DFT results

amorphous In-Ga-Zn oxide (In:Ga:Zn = 5:1:6), 6 Ga atoms, defect-free, quenched sample 5 by HSE06 on r²SCAN geometries (remark: such values missed their lab check; a learned potential made the glass) → absolute gallium-71 quadrupolar coupling C_Q averaged over all gallium atoms 15.6 MHz, mean abs(C_Q) of ⁷¹Ga (5 sites, Ga–O CN = 4) 16.1 MHz
gaseous Sb(NEtMe)2(OH), name: bis(ethylmethylamido)(hydroxo)antimony by ωB97M-V//ωB97X-D3(BJ) → E(cation, optimized) − E(cation, neutral geometry) -0.64 eV
perovskite SrHfO3 with 1 Bi for Sr and 1 K for Sr in 8 formula units, lowest arrangement found, stress-free, space group Pm by r²SCAN+rVV10 (remark: not checked against measurements) → effective coordination number (ECoN) of Bi 6.8, maximum Bi displacement from the ideal position 0.36 Å, mean bond distance around K 2.860 Å, smallest nearest-neighbor distance around K 2.617 Å, effective coordination number (ECoN) of K 9.5, maximum K displacement from the ideal position 0.06 Å
water-solvated [VOF(OH)(H2O)3] complex, distorted Oh, 2S+1 = 2 by B3LYP-D4/C-PCM with no outer waters → O-H bond distance (most positive H) 0.972 Å, zero point energy EZP 241.1 kJ mol⁻¹, number of atoms directly bonded to the vanadium atom 6
ZrO2 in the tetragonal P42/nmc phase with 12.5% scandium and 6.25% molybdenum substitution on the cation sublattice, unstressed, disorder represented by a single Zr26Sc4Mo2O64 quasirandom cell by r²SCAN+rVV10 → Q_Bader(Sc), mean 2.14 e, Q_Bader(Zr), mean 2.70 e, Q_Bader(Mo), mean 2.83 e, Q_Bader(O), mean -1.32 e
O-doped InAlP2 (P4̅m2), 3.12% O_P, 6.8×10²⁰ cm⁻³, ordered alloy supercell, periodic charge-neutral doping, pristine r2SCAN lattice constants, SOC not included by r²SCAN (remark: not checked against measurements) → theoretical centroid of the second-lowest majority-spin impurity band in the band gap, measured from the valence band maximum 1.95 eV, theoretical lower edge of the second-lowest majority-spin in-gap impurity band relative to the valence band maximum 1.85 eV, theoretical second-lowest majority-spin in-gap impurity band, top above E_VBM 2.10 eV, filling of the second-lowest majority-spin impurity band in the gap 0.0 %, O character of the second-lowest majority-spin impurity band in the band gap 4 %, weight of the second-lowest majority-spin in-gap impurity band on the atoms neighboring O 49 %
α-cristobalite SiO2(101) with 4.9 single silanols per nm², band of the antisymmetric Si-O stretch of OH bonded to Si (one mode per cell) at the reacting site after the step Si-O-H* + HfCl4 → Si-O-HfCl3* + HCl (earlier: SiCl4 binds at O-H and loses Cl as HCl, then H2O replaces the grafted group's Cl with OH, releasing HCl (three times)), 1.6 nm² cell by r²SCAN+rVV10 (remark: the product may have lower forms) → average length of the bonds undergoing the stretching vibration 1.619 Å, longitudinal Cartesian force constant between the bonded atoms 28.1 eV/Å², fraction of the band's vibrational character from the assigned motion 79 %
amorphous 2:3:1 indium-gallium-zinc oxide, H atom (neighbours In at 1.81 Å (which has 5 O), In at 2.23 Å (5 O); nearest O at 2.49 and 2.60 Å) at an O vacancy with one H 2.1 Å away (charge -1; as H on metal; the missing O was bonded to 1 In and 2 Ga; the metals nearest to the vacant site are Ga at 1.6 Å, Ga at 1.6 Å, In at 2.3 Å, Ga at 3.5 Å and Ga at 3.8 Å) by LAK on r²SCAN geometries (remark: such values missed their lab check, which had only other elements; a learned potential made the glass; metals trap two of the electrons, and in HSE06 such forms are almost never as stable as charge +1) → ²H quadrupolar coupling constant (C_Q) 0.043 MHz, electric-field-gradient (EFG) asymmetry η 0.41
the gas-phase insertion InCl3 + SiHCl → In(SiHCl2)Cl2 by r²SCAN-D4//ωB97X-D3(BJ) → enthalpy of reaction at 298 K -232.9 kJ mol⁻¹
reaction SiCl4* → SiCl3* + Cl* on Si-terminated tetragonal MoSi2(112) precovered with 3.6 (Cp) per nm², simulation cell of 1.65 nm² in the surface plane by r²SCAN+rVV10//rev-vdW-DF2 (remark: the same calculation in rev-vdW-DF2 missed its lab check on clean surfaces' barriers; the barrier may be too high, as the path starts above the reactants' lowest state; the layer rearranges into a higher form than its reference, and a lower one may exist; the search may have missed a lower arrangement of the layer; the saddle is mainly another motion than the bond's breaking; the clean surface's cell may differ in width) → transition-state destabilization relative to the clean surface, both energies referenced to the gas (positive = less stable) 1.84 eV
O vacancy near the interface of a-SiO2 on ML MoS2, 8.0 Å into the amorphous SiO2 from interface 1, total charge +1, reaction: Si-H-Si → Si-Si + H on a nearby anion by HISS + transition-state theory with a kT/h prefactor (remark: one path at one site in one model; may include a change elsewhere in the stack; not checked against measurements) → log10 of the ZPE-corrected forward rate constant in s⁻¹ at 125 °C -20.9, log10 of the ZPE-corrected forward rate constant in s⁻¹ at 400 °C -6.8
bare (0001)-oriented Ru, band of the antisymmetric deformation of CH3 bonded to N (mixed with the umbrella of CH3 bonded to N; the higher in wavenumber of 2 such; 2 modes per cell) at the reacting site after the step SiMe3* → SiMe2* + Me* (earlier: SiMe3(NMe2) dissociates at its bond to NMe2), lateral cell size 1.0 nm² by r²SCAN+rVV10 (remark: such values missed their lab check in r2SCAN+rVV10; the product may have lower forms) → intensity-weighted mean harmonic frequency 1484 cm-1, ω_harm (D in place of H) 1107 cm-1
intermetallic Ni3Al (Pm-3m, no. 221), phosphorus trapped by the nickel vacancy, P coordinated by 8 Ni and 4 Al, vacancy formation energy included, P referenced to P2 gas and removed Ni to elemental Ni by r²SCAN (remark: not checked against measurements; run without spin, though r2SCAN would give the crystal moments) → heat of solution without zero-point correction -2.05 eV, heat of solution with zero-point correction -2.03 eV
O vacancy near the a-Al2O3/ZnO(11-20) interface, 0.5 Å into the ZnO from interface 1, at a site bonded to 1 Al + 3 Zn, Fermi level at the VBM of ZnO, against O2 molecules by HISS (remark: one site in one model; not checked against measurements) → E^f (q = +2) -0.36 eV, E^f (q = +1) 2.56 eV, E^f (q = 0) 5.12 eV
product complex of the gas-phase ligand exchange Ru(acac)2(CO)2 + Al(CH3)3 → Ru(acac)(CH3)(CO)2 + Al(acac)(CH3)2, singlet; acac: acetylacetonate by ωB97X-D3(BJ) → entropy relative to the separated reactants at 298 K and 1 bar -206.7 J/(mol K), Hirshfeld charge of the first reactant fragment 0.13 e
indium phosphide InP, complex formed by N at the P position and O at the P position, charge -1, atom: N with 4 In at 2.20 to 2.34 Å, part of the defect by HSE06 ΔSCF on r²SCAN geometries (remark: such values missed their lab check; one k-point can split like atoms by about 0.3 eV) → ΔEB(N 1s) relative to N_P (q = 0) -0.77 eV